Simulation summary

PBE0-D3(BJ) run on gas-phase reaction ReCp(CO)2(py) → ReCp(CO)(py) + CO, py: pyridine (remark: not checked against measurements; a ground state's spin is unsure) finished: DH_298 (bond dissociation enthalpy) = 293.9 kJ/mol, entropy change of the reaction at 298 K and 1 bar = 161 J/(mol K)